Simulation summary

| Formula | System | Method | Remark | Quadrupole coupling C_Q of ¹⁷O [MHz] | Field-gradient asymmetry η |
|---|---|---|---|---|---|
| amorphous ternary oxide containing gallium and zinc in a mole ratio of 5 to 1 | O atom (bonded to 2 Ga and 1 Zn; 2.69 Å from the defect) at interstitial H (charge +1; as a hydroxyl; nearest metals Ga at 2.4 Å, Ga at 2.5 Å, Ga at 2.9 Å, Ga at 3.0 Å and Ga at 3.0 Å) | r2SCAN | such values missed their lab check; a learned potential made the glass | 5.41 | 0.21 |